First-principles data

Boltzmann equation in PET-OMat, on a structure that the potential relaxed and DFT didn't run on Ag2NiMnO4 in P2/m, temperature: 300 finished: isotropic average of the lattice thermal conductivity κl at 300 K from MLP-based BTE calculations = 17.53 W/m·K, highest principal lattice thermal conductivity at 300 K from the Peierls–Boltzmann equation with a machine-learned force field = 22.54 W/m·K, Boltzmann-transport lattice thermal conductivity κl along the poorest-conducting direction at 300 K from a machine-learned force field = 13.90 W/m·K, max-to-min anisotropy ratio of the phonon thermal conductivity at 300 K from BTE calculations with a machine-learned force field = 1.62, Tr(κL)/3 of the isotope-pure crystal at 300 K from the phonon Boltzmann equation with an ML interatomic potential = 17.89 W/m·K, mean ratio of phonon linewidth to phonon frequency at 300 K from the Boltzmann equation with MLIP force constants = 1.10 %
Boltzmann equation in PET-MAD, on a structure that the potential relaxed and DFT didn't run on Pt3TiO8 in Pmc21, temperature: 300, grain: 50 finished: isotropic average of the lattice thermal conductivity κl at 300 K from MLP-based BTE calculations = 27.35 W/m·K, highest principal lattice thermal conductivity at 300 K from the Peierls–Boltzmann equation with a machine-learned force field = 41.18 W/m·K, Boltzmann-transport lattice thermal conductivity κl along the poorest-conducting direction at 300 K from a machine-learned force field = 14.88 W/m·K, max-to-min anisotropy ratio of the phonon thermal conductivity at 300 K from BTE calculations with a machine-learned force field = 2.77, Tr(κL)/3 of the isotope-pure crystal at 300 K from the phonon Boltzmann equation with an ML interatomic potential = 27.54 W/m·K, mean ratio of phonon linewidth to phonon frequency at 300 K from the Boltzmann equation with MLIP force constants = 0.69 %
Boltzmann equation in PET-OMat, on a structure that the potential relaxed and DFT didn't run on MgNiO2 in P-3m1, temperature: 300 finished: isotropic average of the lattice thermal conductivity κl at 300 K from MLP-based BTE calculations = 13.20 W/m·K, Tr(κL)/3 of the isotope-pure crystal at 300 K from the phonon Boltzmann equation with an ML interatomic potential = 14.06 W/m·K, mean ratio of phonon linewidth to phonon frequency at 300 K from the Boltzmann equation with MLIP force constants = 1.52 %, relative contribution of four-phonon processes to the scattering of heat-carrying modes at 300 K, from the Boltzmann transport equation with a machine-learned potential = 8.7 %, thermal-conductivity-weighted median phonon mean free path at 300 K from the BTE with a machine-learning interatomic potential = 17.2 nm
Boltzmann equation in PET-MAD, on a structure that the potential relaxed and DFT didn't run on La2NiO4 in I4/mmm, temperature: 300 finished: isotropic average of the lattice thermal conductivity κl at 300 K from MLP-based BTE calculations = 6.43 W/m·K, highest principal lattice thermal conductivity at 300 K from the Peierls–Boltzmann equation with a machine-learned force field = 8.55 W/m·K, Boltzmann-transport lattice thermal conductivity κl along the poorest-conducting direction at 300 K from a machine-learned force field = 2.19 W/m·K, max-to-min anisotropy ratio of the phonon thermal conductivity at 300 K from BTE calculations with a machine-learned force field = 3.90, Tr(κL)/3 of the isotope-pure crystal at 300 K from the phonon Boltzmann equation with an ML interatomic potential = 6.47 W/m·K, mean ratio of phonon linewidth to phonon frequency at 300 K from the Boltzmann equation with MLIP force constants = 3.45 %
Boltzmann equation in PET-MAD, on a structure that the potential relaxed and DFT didn't run on Ba2LaPN4 in C2/m, temperature: 300 finished: isotropic average of the lattice thermal conductivity κl at 300 K from MLP-based BTE calculations = 2.55 W/m·K, highest principal lattice thermal conductivity at 300 K from the Peierls–Boltzmann equation with a machine-learned force field = 3.22 W/m·K, Boltzmann-transport lattice thermal conductivity κl along the poorest-conducting direction at 300 K from a machine-learned force field = 2.19 W/m·K, max-to-min anisotropy ratio of the phonon thermal conductivity at 300 K from BTE calculations with a machine-learned force field = 1.47, Tr(κL)/3 of the isotope-pure crystal at 300 K from the phonon Boltzmann equation with an ML interatomic potential = 2.56 W/m·K, mean ratio of phonon linewidth to phonon frequency at 300 K from the Boltzmann equation with MLIP force constants = 1.71 %
Boltzmann equation in PET-MAD, on a structure that the potential relaxed and DFT didn't run on SnWMo2O8 in Cm, temperature: 300 finished: isotropic average of the lattice thermal conductivity κl at 300 K from MLP-based BTE calculations = 16.17 W/m·K, highest principal lattice thermal conductivity at 300 K from the Peierls–Boltzmann equation with a machine-learned force field = 19.58 W/m·K, Boltzmann-transport lattice thermal conductivity κl along the poorest-conducting direction at 300 K from a machine-learned force field = 12.13 W/m·K, max-to-min anisotropy ratio of the phonon thermal conductivity at 300 K from BTE calculations with a machine-learned force field = 1.61, Tr(κL)/3 of the isotope-pure crystal at 300 K from the phonon Boltzmann equation with an ML interatomic potential = 16.58 W/m·K, mean ratio of phonon linewidth to phonon frequency at 300 K from the Boltzmann equation with MLIP force constants = 0.70 %
Boltzmann equation in PET-OMat, on a structure that the potential relaxed and DFT didn't run on spinel magnesium chromite, temperature: 300 (remark: without scattering by spins) finished: isotropic average of the lattice thermal conductivity κl at 300 K from MLP-based BTE calculations = 51.43 W/m·K, highest principal lattice thermal conductivity at 300 K from the Peierls–Boltzmann equation with a machine-learned force field = 51.43 W/m·K, Boltzmann-transport lattice thermal conductivity κl along the poorest-conducting direction at 300 K from a machine-learned force field = 51.43 W/m·K, max-to-min anisotropy ratio of the phonon thermal conductivity at 300 K from BTE calculations with a machine-learned force field = 1.00, Tr(κL)/3 of the isotope-pure crystal at 300 K from the phonon Boltzmann equation with an ML interatomic potential = 52.52 W/m·K, lattice thermal conductivity along the a axis at 300 K from the Boltzmann transport equation with a machine learning interatomic potential = 51.43 W/m·K
Boltzmann equation in PET-MAD, on a structure that the potential relaxed and DFT didn't run on NiPtO4 in P2/m, temperature: 300 finished: isotropic average of the lattice thermal conductivity κl at 300 K from MLP-based BTE calculations = 37.19 W/m·K, highest principal lattice thermal conductivity at 300 K from the Peierls–Boltzmann equation with a machine-learned force field = 55.65 W/m·K, Boltzmann-transport lattice thermal conductivity κl along the poorest-conducting direction at 300 K from a machine-learned force field = 24.02 W/m·K, max-to-min anisotropy ratio of the phonon thermal conductivity at 300 K from BTE calculations with a machine-learned force field = 2.32, Tr(κL)/3 of the isotope-pure crystal at 300 K from the phonon Boltzmann equation with an ML interatomic potential = 37.82 W/m·K, mean ratio of phonon linewidth to phonon frequency at 300 K from the Boltzmann equation with MLIP force constants = 0.71 %
Boltzmann equation in PET-MAD, on a structure that the potential relaxed and DFT didn't run on Mg2BeTeSe2 in P3m1, temperature: 300 finished: isotropic average of the lattice thermal conductivity κl at 300 K from MLP-based BTE calculations = 19.77 W/m·K, highest principal lattice thermal conductivity at 300 K from the Peierls–Boltzmann equation with a machine-learned force field = 22.24 W/m·K, Boltzmann-transport lattice thermal conductivity κl along the poorest-conducting direction at 300 K from a machine-learned force field = 14.85 W/m·K, max-to-min anisotropy ratio of the phonon thermal conductivity at 300 K from BTE calculations with a machine-learned force field = 1.50, Tr(κL)/3 of the isotope-pure crystal at 300 K from the phonon Boltzmann equation with an ML interatomic potential = 21.81 W/m·K, mean ratio of phonon linewidth to phonon frequency at 300 K from the Boltzmann equation with MLIP force constants = 0.68 %
Boltzmann equation in PET-MAD, on a structure that the potential relaxed and DFT didn't run on YZrNi2SnSb in P-4m2, temperature: 300 finished: isotropic average of the lattice thermal conductivity κl at 300 K from MLP-based BTE calculations = 7.10 W/m·K, highest principal lattice thermal conductivity at 300 K from the Peierls–Boltzmann equation with a machine-learned force field = 7.33 W/m·K, Boltzmann-transport lattice thermal conductivity κl along the poorest-conducting direction at 300 K from a machine-learned force field = 6.64 W/m·K, max-to-min anisotropy ratio of the phonon thermal conductivity at 300 K from BTE calculations with a machine-learned force field = 1.10, Tr(κL)/3 of the isotope-pure crystal at 300 K from the phonon Boltzmann equation with an ML interatomic potential = 7.29 W/m·K, mean ratio of phonon linewidth to phonon frequency at 300 K from the Boltzmann equation with MLIP force constants = 0.85 %
Boltzmann equation in PET-MAD, on a structure that the potential relaxed and DFT didn't run on Cu3Au3Ta2Te8 in R3m, temperature: 300 finished: isotropic average of the lattice thermal conductivity κl at 300 K from MLP-based BTE calculations = 1.92 W/m·K, Tr(κL)/3 of the isotope-pure crystal at 300 K from the phonon Boltzmann equation with an ML interatomic potential = 1.93 W/m·K, mean ratio of phonon linewidth to phonon frequency at 300 K from the Boltzmann equation with MLIP force constants = 3.08 %, off-diagonal fraction κOD/κL at 300 K (phonon Boltzmann transport, MLFF) = 3.32 %, relative contribution of four-phonon processes to the scattering of heat-carrying modes at 300 K, from the Boltzmann transport equation with a machine-learned potential = 13.6 %, thermal-conductivity-weighted median phonon mean free path at 300 K from the BTE with a machine-learning interatomic potential = 128.0 nm
Boltzmann equation in PET-MAD, on a structure that the potential relaxed and DFT didn't run on Cu3VS4 in P-43m, temperature: 300 finished: isotropic average of the lattice thermal conductivity κl at 300 K from MLP-based BTE calculations = 8.30 W/m·K, highest principal lattice thermal conductivity at 300 K from the Peierls–Boltzmann equation with a machine-learned force field = 8.30 W/m·K, Boltzmann-transport lattice thermal conductivity κl along the poorest-conducting direction at 300 K from a machine-learned force field = 8.30 W/m·K, max-to-min anisotropy ratio of the phonon thermal conductivity at 300 K from BTE calculations with a machine-learned force field = 1.00, Tr(κL)/3 of the isotope-pure crystal at 300 K from the phonon Boltzmann equation with an ML interatomic potential = 8.38 W/m·K, mean ratio of phonon linewidth to phonon frequency at 300 K from the Boltzmann equation with MLIP force constants = 1.76 %
Boltzmann equation in PET-MAD, on a structure that the potential relaxed and DFT didn't run on Cs4Zn6Ga4SnBi12 in I-43m, temperature: 300 finished: isotropic average of the lattice thermal conductivity κl at 300 K from MLP-based BTE calculations = 1.05 W/m·K, highest principal lattice thermal conductivity at 300 K from the Peierls–Boltzmann equation with a machine-learned force field = 1.05 W/m·K, Boltzmann-transport lattice thermal conductivity κl along the poorest-conducting direction at 300 K from a machine-learned force field = 1.05 W/m·K, max-to-min anisotropy ratio of the phonon thermal conductivity at 300 K from BTE calculations with a machine-learned force field = 1.00, Tr(κL)/3 of the isotope-pure crystal at 300 K from the phonon Boltzmann equation with an ML interatomic potential = 1.05 W/m·K, mean ratio of phonon linewidth to phonon frequency at 300 K from the Boltzmann equation with MLIP force constants = 2.20 %
Boltzmann equation in PET-MAD, on a structure that the potential relaxed and DFT didn't run on lead(II) molybdate in I41/a, temperature: 300 finished: isotropic average of the lattice thermal conductivity κl at 300 K from MLP-based BTE calculations = 1.34 W/m·K, highest principal lattice thermal conductivity at 300 K from the Peierls–Boltzmann equation with a machine-learned force field = 1.43 W/m·K, Boltzmann-transport lattice thermal conductivity κl along the poorest-conducting direction at 300 K from a machine-learned force field = 1.17 W/m·K, max-to-min anisotropy ratio of the phonon thermal conductivity at 300 K from BTE calculations with a machine-learned force field = 1.22, Tr(κL)/3 of the isotope-pure crystal at 300 K from the phonon Boltzmann equation with an ML interatomic potential = 1.35 W/m·K, mean ratio of phonon linewidth to phonon frequency at 300 K from the Boltzmann equation with MLIP force constants = 5.13 % [measured: thermal conductivity 1.5 W/(m K) (scheelite, single crystal, 298 K)]
Boltzmann equation in PET-MAD, on a structure that the potential relaxed and DFT didn't run on Ge3Si3BAs in R3m, temperature: 300 finished: isotropic average of the lattice thermal conductivity κl at 300 K from MLP-based BTE calculations = 45.78 W/m·K, highest principal lattice thermal conductivity at 300 K from the Peierls–Boltzmann equation with a machine-learned force field = 47.06 W/m·K, Boltzmann-transport lattice thermal conductivity κl along the poorest-conducting direction at 300 K from a machine-learned force field = 45.14 W/m·K, max-to-min anisotropy ratio of the phonon thermal conductivity at 300 K from BTE calculations with a machine-learned force field = 1.04, Tr(κL)/3 of the isotope-pure crystal at 300 K from the phonon Boltzmann equation with an ML interatomic potential = 51.19 W/m·K, mean ratio of phonon linewidth to phonon frequency at 300 K from the Boltzmann equation with MLIP force constants = 0.33 %
Boltzmann equation in PET-MAD, on a structure that the potential relaxed and DFT didn't run on Cu6ZrO8 in Fm-3m, temperature: 300 finished: isotropic average of the lattice thermal conductivity κl at 300 K from MLP-based BTE calculations = 8.38 W/m·K, highest principal lattice thermal conductivity at 300 K from the Peierls–Boltzmann equation with a machine-learned force field = 8.38 W/m·K, Boltzmann-transport lattice thermal conductivity κl along the poorest-conducting direction at 300 K from a machine-learned force field = 8.38 W/m·K, max-to-min anisotropy ratio of the phonon thermal conductivity at 300 K from BTE calculations with a machine-learned force field = 1.00, Tr(κL)/3 of the isotope-pure crystal at 300 K from the phonon Boltzmann equation with an ML interatomic potential = 8.48 W/m·K, mean ratio of phonon linewidth to phonon frequency at 300 K from the Boltzmann equation with MLIP force constants = 2.20 %
Boltzmann equation in PET-MAD, on a structure that the potential relaxed and DFT didn't run on ZnGeSi2C2N2 in P-4m2, temperature: 300 finished: isotropic average of the lattice thermal conductivity κl at 300 K from MLP-based BTE calculations = 83.03 W/m·K, highest principal lattice thermal conductivity at 300 K from the Peierls–Boltzmann equation with a machine-learned force field = 101.39 W/m·K, Boltzmann-transport lattice thermal conductivity κl along the poorest-conducting direction at 300 K from a machine-learned force field = 46.32 W/m·K, max-to-min anisotropy ratio of the phonon thermal conductivity at 300 K from BTE calculations with a machine-learned force field = 2.19, Tr(κL)/3 of the isotope-pure crystal at 300 K from the phonon Boltzmann equation with an ML interatomic potential = 100.20 W/m·K, mean ratio of phonon linewidth to phonon frequency at 300 K from the Boltzmann equation with MLIP force constants = 0.34 %
Boltzmann equation in PET-MAD, on a structure that the potential relaxed and DFT didn't run on MgW2O6 in P42/mnm, temperature: 300 finished: isotropic average of the lattice thermal conductivity κl at 300 K from MLP-based BTE calculations = 9.96 W/m·K, highest principal lattice thermal conductivity at 300 K from the Peierls–Boltzmann equation with a machine-learned force field = 10.51 W/m·K, Boltzmann-transport lattice thermal conductivity κl along the poorest-conducting direction at 300 K from a machine-learned force field = 8.85 W/m·K, max-to-min anisotropy ratio of the phonon thermal conductivity at 300 K from BTE calculations with a machine-learned force field = 1.19, Tr(κL)/3 of the isotope-pure crystal at 300 K from the phonon Boltzmann equation with an ML interatomic potential = 10.01 W/m·K, mean ratio of phonon linewidth to phonon frequency at 300 K from the Boltzmann equation with MLIP force constants = 2.20 %
Boltzmann equation in PET-MAD, on a structure that the potential relaxed and DFT didn't run on RbNiIO6 in P312, temperature: 300, grain: 50 finished: isotropic average of the lattice thermal conductivity κl at 300 K from MLP-based BTE calculations = 7.61 W/m·K, highest principal lattice thermal conductivity at 300 K from the Peierls–Boltzmann equation with a machine-learned force field = 10.62 W/m·K, Boltzmann-transport lattice thermal conductivity κl along the poorest-conducting direction at 300 K from a machine-learned force field = 1.58 W/m·K, max-to-min anisotropy ratio of the phonon thermal conductivity at 300 K from BTE calculations with a machine-learned force field = 6.70, Tr(κL)/3 of the isotope-pure crystal at 300 K from the phonon Boltzmann equation with an ML interatomic potential = 7.71 W/m·K, mean ratio of phonon linewidth to phonon frequency at 300 K from the Boltzmann equation with MLIP force constants = 0.86 %
Boltzmann equation in PET-MAD, on a structure that the potential relaxed and DFT didn't run on La2Si7C5N4F2 in Pca21, temperature: 300 finished: isotropic average of the lattice thermal conductivity κl at 300 K from MLP-based BTE calculations = 10.86 W/m·K, Tr(κL)/3 of the isotope-pure crystal at 300 K from the phonon Boltzmann equation with an ML interatomic potential = 11.44 W/m·K, mean ratio of phonon linewidth to phonon frequency at 300 K from the Boltzmann equation with MLIP force constants = 0.96 %, off-diagonal fraction κOD/κL at 300 K (phonon Boltzmann transport, MLFF) = 9.39 %, relative contribution of four-phonon processes to the scattering of heat-carrying modes at 300 K, from the Boltzmann transport equation with a machine-learned potential = 4.0 %, thermal-conductivity-weighted median phonon mean free path at 300 K from the BTE with a machine-learning interatomic potential = 21.7 nm
Boltzmann equation in PET-MAD, on a structure that the potential relaxed and DFT didn't run on ZnIn2S4 in Fd-3m, temperature: 300 finished: isotropic average of the lattice thermal conductivity κl at 300 K from MLP-based BTE calculations = 6.69 W/m·K, highest principal lattice thermal conductivity at 300 K from the Peierls–Boltzmann equation with a machine-learned force field = 6.69 W/m·K, Boltzmann-transport lattice thermal conductivity κl along the poorest-conducting direction at 300 K from a machine-learned force field = 6.69 W/m·K, max-to-min anisotropy ratio of the phonon thermal conductivity at 300 K from BTE calculations with a machine-learned force field = 1.00, Tr(κL)/3 of the isotope-pure crystal at 300 K from the phonon Boltzmann equation with an ML interatomic potential = 6.71 W/m·K, mean ratio of phonon linewidth to phonon frequency at 300 K from the Boltzmann equation with MLIP force constants = 2.60 %
Boltzmann equation in PET-MAD, on a structure that the potential relaxed and DFT didn't run on Cd2Ga4SnGeP8 in P-42m, temperature: 300 finished: isotropic average of the lattice thermal conductivity κl at 300 K from MLP-based BTE calculations = 20.48 W/m·K, highest principal lattice thermal conductivity at 300 K from the Peierls–Boltzmann equation with a machine-learned force field = 21.62 W/m·K, Boltzmann-transport lattice thermal conductivity κl along the poorest-conducting direction at 300 K from a machine-learned force field = 18.20 W/m·K, max-to-min anisotropy ratio of the phonon thermal conductivity at 300 K from BTE calculations with a machine-learned force field = 1.19, Tr(κL)/3 of the isotope-pure crystal at 300 K from the phonon Boltzmann equation with an ML interatomic potential = 22.95 W/m·K, mean ratio of phonon linewidth to phonon frequency at 300 K from the Boltzmann equation with MLIP force constants = 0.45 %
Boltzmann equation in PET-MAD, on a structure that the potential relaxed and DFT didn't run on ZnNiAu6O12 in R-3m, temperature: 300, grain: 50 finished: isotropic average of the lattice thermal conductivity κl at 300 K from MLP-based BTE calculations = 20.57 W/m·K, highest principal lattice thermal conductivity at 300 K from the Peierls–Boltzmann equation with a machine-learned force field = 20.67 W/m·K, Boltzmann-transport lattice thermal conductivity κl along the poorest-conducting direction at 300 K from a machine-learned force field = 20.51 W/m·K, max-to-min anisotropy ratio of the phonon thermal conductivity at 300 K from BTE calculations with a machine-learned force field = 1.01, Tr(κL)/3 of the isotope-pure crystal at 300 K from the phonon Boltzmann equation with an ML interatomic potential = 20.67 W/m·K, mean ratio of phonon linewidth to phonon frequency at 300 K from the Boltzmann equation with MLIP force constants = 0.84 %
Boltzmann equation in PET-MAD, on a structure that the potential relaxed and DFT didn't run on Rb3K3BaPb8O12 in R3, temperature: 300 finished: isotropic average of the lattice thermal conductivity κl at 300 K from MLP-based BTE calculations = 0.66 W/m·K, highest principal lattice thermal conductivity at 300 K from the Peierls–Boltzmann equation with a machine-learned force field = 0.67 W/m·K, Boltzmann-transport lattice thermal conductivity κl along the poorest-conducting direction at 300 K from a machine-learned force field = 0.64 W/m·K, max-to-min anisotropy ratio of the phonon thermal conductivity at 300 K from BTE calculations with a machine-learned force field = 1.04, Tr(κL)/3 of the isotope-pure crystal at 300 K from the phonon Boltzmann equation with an ML interatomic potential = 0.66 W/m·K, mean ratio of phonon linewidth to phonon frequency at 300 K from the Boltzmann equation with MLIP force constants = 6.75 %
Boltzmann equation in PET-MAD, on a structure that the potential relaxed and DFT didn't run on GaAl4As5 in I-4m2, temperature: 300 finished: isotropic average of the lattice thermal conductivity κl at 300 K from MLP-based BTE calculations = 42.33 W/m·K, highest principal lattice thermal conductivity at 300 K from the Peierls–Boltzmann equation with a machine-learned force field = 46.77 W/m·K, Boltzmann-transport lattice thermal conductivity κl along the poorest-conducting direction at 300 K from a machine-learned force field = 33.45 W/m·K, max-to-min anisotropy ratio of the phonon thermal conductivity at 300 K from BTE calculations with a machine-learned force field = 1.40, Tr(κL)/3 of the isotope-pure crystal at 300 K from the phonon Boltzmann equation with an ML interatomic potential = 42.73 W/m·K, mean ratio of phonon linewidth to phonon frequency at 300 K from the Boltzmann equation with MLIP force constants = 0.30 %
Boltzmann equation in PET-MAD, on a structure that the potential relaxed and DFT didn't run on ZnInAl2As3Se in R3m, temperature: 300 finished: isotropic average of the lattice thermal conductivity κl at 300 K from MLP-based BTE calculations = 14.27 W/m·K, highest principal lattice thermal conductivity at 300 K from the Peierls–Boltzmann equation with a machine-learned force field = 16.27 W/m·K, Boltzmann-transport lattice thermal conductivity κl along the poorest-conducting direction at 300 K from a machine-learned force field = 10.28 W/m·K, max-to-min anisotropy ratio of the phonon thermal conductivity at 300 K from BTE calculations with a machine-learned force field = 1.58, Tr(κL)/3 of the isotope-pure crystal at 300 K from the phonon Boltzmann equation with an ML interatomic potential = 14.46 W/m·K, mean ratio of phonon linewidth to phonon frequency at 300 K from the Boltzmann equation with MLIP force constants = 0.91 %
Boltzmann equation in PET-MAD, on a structure that the potential relaxed and DFT didn't run on strontium orthotellurate in P21/c, temperature: 300 finished: isotropic average of the lattice thermal conductivity κl at 300 K from MLP-based BTE calculations = 1.31 W/m·K, highest principal lattice thermal conductivity at 300 K from the Peierls–Boltzmann equation with a machine-learned force field = 1.61 W/m·K, Boltzmann-transport lattice thermal conductivity κl along the poorest-conducting direction at 300 K from a machine-learned force field = 1.03 W/m·K, max-to-min anisotropy ratio of the phonon thermal conductivity at 300 K from BTE calculations with a machine-learned force field = 1.56, Tr(κL)/3 of the isotope-pure crystal at 300 K from the phonon Boltzmann equation with an ML interatomic potential = 1.31 W/m·K, mean ratio of phonon linewidth to phonon frequency at 300 K from the Boltzmann equation with MLIP force constants = 3.06 %
Boltzmann equation in PET-MAD, on a structure that the potential relaxed and DFT didn't run on Y4Bi3O6F9 in Pc, temperature: 300 finished: isotropic average of the lattice thermal conductivity κl at 300 K from MLP-based BTE calculations = 1.33 W/m·K, highest principal lattice thermal conductivity at 300 K from the Peierls–Boltzmann equation with a machine-learned force field = 1.82 W/m·K, Boltzmann-transport lattice thermal conductivity κl along the poorest-conducting direction at 300 K from a machine-learned force field = 1.05 W/m·K, max-to-min anisotropy ratio of the phonon thermal conductivity at 300 K from BTE calculations with a machine-learned force field = 1.73, Tr(κL)/3 of the isotope-pure crystal at 300 K from the phonon Boltzmann equation with an ML interatomic potential = 1.34 W/m·K, mean ratio of phonon linewidth to phonon frequency at 300 K from the Boltzmann equation with MLIP force constants = 4.72 %
Boltzmann equation in PET-MAD, on a structure that the potential relaxed and DFT didn't run on Mg5SeS4 in R3m, temperature: 300, grain: 20 finished: isotropic average of the lattice thermal conductivity κl at 300 K from MLP-based BTE calculations = 18.17 W/m·K, Tr(κL)/3 of the isotope-pure crystal at 300 K from the phonon Boltzmann equation with an ML interatomic potential = 19.40 W/m·K, mean ratio of phonon linewidth to phonon frequency at 300 K from the Boltzmann equation with MLIP force constants = 0.57 %, thermal-conductivity-weighted median phonon mean free path at 300 K from the BTE with a machine-learning interatomic potential = 49.5 nm, direction-averaged κL for 20 nm grains at 300 K from the phonon BTE with an MLIP = 5.72 W/m·K
Boltzmann equation in PET-MAD, on a structure that the potential relaxed and DFT didn't run on hafnium germanate in I41/a, temperature: 300, grain: 20 finished: isotropic average of the lattice thermal conductivity κl at 300 K from MLP-based BTE calculations = 11.97 W/m·K, highest principal lattice thermal conductivity at 300 K from the Peierls–Boltzmann equation with a machine-learned force field = 13.72 W/m·K, Boltzmann-transport lattice thermal conductivity κl along the poorest-conducting direction at 300 K from a machine-learned force field = 8.47 W/m·K, max-to-min anisotropy ratio of the phonon thermal conductivity at 300 K from BTE calculations with a machine-learned force field = 1.62, Tr(κL)/3 of the isotope-pure crystal at 300 K from the phonon Boltzmann equation with an ML interatomic potential = 12.10 W/m·K, mean ratio of phonon linewidth to phonon frequency at 300 K from the Boltzmann equation with MLIP force constants = 1.13 %
Boltzmann equation in PET-OMat, on a structure that the potential relaxed and DFT didn't run on FeAuO2 in R-3m, temperature: 300 (remark: without scattering by spins) finished: isotropic average of the lattice thermal conductivity κl at 300 K from MLP-based BTE calculations = 22.71 W/m·K, highest principal lattice thermal conductivity at 300 K from the Peierls–Boltzmann equation with a machine-learned force field = 34.46 W/m·K, Boltzmann-transport lattice thermal conductivity κl along the poorest-conducting direction at 300 K from a machine-learned force field = 16.83 W/m·K, max-to-min anisotropy ratio of the phonon thermal conductivity at 300 K from BTE calculations with a machine-learned force field = 2.05, Tr(κL)/3 of the isotope-pure crystal at 300 K from the phonon Boltzmann equation with an ML interatomic potential = 22.75 W/m·K, lattice thermal conductivity along the a axis at 300 K from the Boltzmann transport equation with a machine learning interatomic potential = 16.83 W/m·K
Boltzmann equation in PET-MAD, on a structure that the potential relaxed and DFT didn't run on BaMg2P2 in P-3m1, temperature: 300, grain: 50 finished: isotropic average of the lattice thermal conductivity κl at 300 K from MLP-based BTE calculations = 6.24 W/m·K, highest principal lattice thermal conductivity at 300 K from the Peierls–Boltzmann equation with a machine-learned force field = 6.73 W/m·K, Boltzmann-transport lattice thermal conductivity κl along the poorest-conducting direction at 300 K from a machine-learned force field = 5.27 W/m·K, max-to-min anisotropy ratio of the phonon thermal conductivity at 300 K from BTE calculations with a machine-learned force field = 1.28, Tr(κL)/3 of the isotope-pure crystal at 300 K from the phonon Boltzmann equation with an ML interatomic potential = 6.34 W/m·K, mean ratio of phonon linewidth to phonon frequency at 300 K from the Boltzmann equation with MLIP force constants = 1.18 %